Calculated properties

decomposition of surface-bound CH3CHCH2 to surface-bound CH2CHCH2 and H on Rh(111) with 4.0 coadsorbed CH3C per nm², 1.01 nm² cell; harmonic transition-state theory on RPBE//rev-vdW-DF2 (remark: any barrier to entering the layer is left out); base-10 logarithm of the reaction probability per incident gas molecule at 300 °C, if not blocked by the layer: -10.3
reaction Ru(dmbd)* → Ru(CH3C(CH)C(CH2)CH3)* + H* on Ru(10-11), dmbd: 2,3-dimethylbutadiene; RPBE//rev-vdW-DF2; activation barrier relative to the adsorbed reactant: 0.60 eV
aqueous cleavage of the In-O bond of In(OH)2(H2O)-OZn(OH)(H2O)2 (a cluster model of an oxide of In, Ga, Zn or Sn, such as IGZO or ITO) by H3PO4, 3 further explicit waters, etchant at 1 mol/L, a path on which the metal first binds the new group; r2SCAN-D4/SMD//B3LYP-D4 (remark: this method missed its lab check; includes the metal's uptake of water; the metal may hold too few waters; forms with a further bridge, which can be much lower, were left out); Gibbs free energy of the reactant complex relative to the separated reactants at 25 °C: -62.4 kJ mol⁻¹; Gibbs free energy change at 25 °C from the separated reactants to transition state 1 (In-O bond-forming step): -35.4 kJ mol⁻¹; ΔG of the first intermediate (bond unbroken, new non-aqua ligand on the metal) vs. separated reactants at 25 °C: -79.4 kJ mol⁻¹; ΔG(separated reactants → Int2) at 25 °C, with the bond still intact and a new ligand other than water on the metal: -69.6 kJ mol⁻¹; free energy at 25 °C of the third activated complex (cleavage of the In-O bond) with the separated reactants taken as zero: -56.3 kJ mol⁻¹; relative free energy of the product complex (PC) at 25 °C, with the sum of the isolated reactants set to zero: -65.1 kJ mol⁻¹
the reaction SiH3N(C(CH3)(NCH3))(CH3)* → SiH2N(C(CH3)(NCH3))(CH3)* + H* on Ni/Si-terminated NiSi(111); optB88-vdW//rev-vdW-DF2 (remark: the same calculation in rev-vdW-DF2 missed its lab check; the barrier may be too low, as DFT didn't follow the whole path; it probably has a faster way to split); activation barrier relative to the adsorbed reactant: 0.12 eV; ETS − E(gas-phase reactant): -2.17 eV
a-InGaZnO4 at a low density of 5.53 g/cm³, Zn atom (bonded to 4 O at 1.96 to 2.26 Å), defect-free, quenched sample 4; HSE06 on r2SCAN geometries (remark: such values missed their lab check; a learned potential made the glass); ⁶⁷Zn quadrupolar coupling constant C_Q: 30.6 MHz
two-atom system of uncharged Ti and Ba in free space, lowest electronic state found, spin-unrestricted; scalar-relativistic MP2 (remark: unlike r2SCAN's); net number of unpaired spins at a separation of 1.8 Å: 0.00; net number of unpaired spins at a separation of 2 Å: 0.00
H atom in an interstitial position near the boundary between monoclinic ZrO2(001) and amorphous SiO2, 4.7 Å into the monoclinic ZrO2 from interface 1, bonded to 1 O at charge +1, bonded to 3 Zr at charge -1; HSE06 (remark: one site in one model; the H stays a proton, with its electrons on the stack's own atoms); integrated spin density in charge state 0: 1 μ_B; shortest bond length of the H atom, to O, charge state 0: 0.964 Å; net atomic charge on the H atom from IAO population analysis, charge state 0: 0.37 e; largest atomic Hirshfeld spin population, on Zr, charge state 0: 0.33 μ_B
gas-phase dissociation SnEtCl2⁻ → SnEtCl + Cl⁻; ωB97M-V//ωB97X-D3(BJ) (remark: not checked against measurements); energy of dissociation at 0 K: 2.11 eV